K2Mg2Si2O7 (P-31m) | phonons at Γ and the response to a field (r2SCAN) | relative permittivity ε_r (static, AMSET input): 7.6 | effective polar optical phonon energy ħω_po: 68 meV
La2Se4Sr (I-42d, No. 122), temperature: 600, carriers: electrons, doping: 19 | phonons at Γ and the response to a field (r2SCAN+rVV10) | relative permittivity ε_r (static, AMSET input): 18.7 | effective polar optical phonon energy ħω_po: 24 meV
ilmenite sodium bismuthate(V) (R-3, No. 148) | phonons at Γ and the response to a field (r2SCAN+rVV10) | relative permittivity ε_r (static, AMSET input): 9.4 | effective polar optical phonon energy ħω_po: 54 meV
actinium mononitride (P6_3mc, No. 186) | phonons at Γ and the response to a field (r2SCAN+rVV10) | relative permittivity ε_r (static, AMSET input): 13.9 | effective polar optical phonon energy ħω_po: 61 meV
HgMgSeTe (R3m, No. 160) | phonons at Γ and the response to a field (r2SCAN+rVV10) | relative permittivity ε_r (static, AMSET input): 12.5 | effective polar optical phonon energy ħω_po: 17 meV
NaSb (P2_1/c, No. 14) | phonons at Γ and the response to a field (r2SCAN) | relative permittivity ε_r (static, AMSET input): 15.3 | effective polar optical phonon energy ħω_po: 17 meV
LaRhSe3 (Pnma), temperature: 600, carriers: electrons, doping: 19 | phonons at Γ and the response to a field (r2SCAN+rVV10) | relative permittivity ε_r (static, AMSET input): 27.1 | effective polar optical phonon energy ħω_po: 17 meV
TlCuPSe3 (P21/c) | phonons at Γ and the response to a field (r2SCAN+rVV10) | relative permittivity ε_r (static, AMSET input): 23.3 | effective polar optical phonon energy ħω_po: 7 meV
H2HfS (P-3m1, No. 164), temperature: 600, bands: hse06, carriers: electrons, doping: 19 | phonons at Γ and the response to a field (r2SCAN+rVV10) | relative permittivity ε_r (static, AMSET input): 21.3 | effective polar optical phonon energy ħω_po: 85 meV
Sb2SiZn (I-42d, No. 122) | phonons at Γ and the response to a field (r2SCAN+rVV10) | relative permittivity ε_r (static, AMSET input): 14.9 | effective polar optical phonon energy ħω_po: 27 meV
AgCdAlTe3 (I-42d), temperature: 600, bands: hse06, carriers: electrons, doping: 19 | phonons at Γ and the response to a field (r2SCAN+rVV10) | relative permittivity ε_r (static, AMSET input): 9.9 | effective polar optical phonon energy ħω_po: 22 meV
Cd3HgS4 (P-43m, No. 215) | phonons at Γ and the response to a field (r2SCAN+rVV10) | relative permittivity ε_r (static, AMSET input): 11.4 | effective polar optical phonon energy ħω_po: 25 meV
Cd3SeS2 (Cmc21), temperature: 600, bands: hse06, carriers: electrons, doping: 19 | phonons at Γ and the response to a field (r2SCAN+rVV10) | relative permittivity ε_r (static, AMSET input): 9.1 | effective polar optical phonon energy ħω_po: 32 meV
zinc-blende CdS (F-43m), temperature: 900, bands: hse06, carriers: holes, doping: 19 | phonons at Γ and the response to a field (r2SCAN+rVV10) | relative permittivity ε_r (static, AMSET input): 8.9 | effective polar optical phonon energy ħω_po: 37 meV
Zn5Se4S (R3m) | phonons at Γ and the response to a field (r2SCAN) | relative permittivity ε_r (static, AMSET input): 9.3 | effective polar optical phonon energy ħω_po: 33 meV
inverse spinel magnesium indate (Imma, No. 74) | phonons at Γ and the response to a field (r2SCAN) | relative permittivity ε_r (static, AMSET input): 10.1 | effective polar optical phonon energy ħω_po: 66 meV
AlCdInTe4 (I-4, No. 82) | phonons at Γ and the response to a field (r2SCAN+rVV10) | relative permittivity ε_r (static, AMSET input): 10.7 | effective polar optical phonon energy ħω_po: 21 meV
BrLaO2Sr (Cmcm, No. 63) | phonons at Γ and the response to a field (r2SCAN) | relative permittivity ε_r (static, AMSET input): 23.7 | effective polar optical phonon energy ħω_po: 23 meV
TlBiSe2 (R-3m) | phonons at Γ and the response to a field (r2SCAN+rVV10) | relative permittivity ε_r (static, AMSET input): 84.9 | effective polar optical phonon energy ħω_po: 17 meV
silicon(IV) sulfide (P2_1/c, No. 14) | phonons at Γ and the response to a field (r2SCAN+rVV10) | relative permittivity ε_r (static, AMSET input): 5.7 | effective polar optical phonon energy ħω_po: 58 meV
MoN4Zn3 (Pmn2_1, No. 31) | phonons at Γ and the response to a field (r2SCAN) | relative permittivity ε_r (static, AMSET input): 14.0 | effective polar optical phonon energy ħω_po: 66 meV
Se4SnZr (Imm2, No. 44), temperature: 600, bands: hse06, carriers: holes, doping: 19 | phonons at Γ and the response to a field (r2SCAN+rVV10) | relative permittivity ε_r (static, AMSET input): 18.9 | effective polar optical phonon energy ħω_po: 19 meV
MgS5Zn4 (P3m1, No. 156) | phonons at Γ and the response to a field (r2SCAN+rVV10) | relative permittivity ε_r (static, AMSET input): 7.9 | effective polar optical phonon energy ħω_po: 44 meV
HgLi2SnTe4 (I-42m, No. 121) | phonons at Γ and the response to a field (r2SCAN) | relative permittivity ε_r (static, AMSET input): 12.7 | effective polar optical phonon energy ħω_po: 12 meV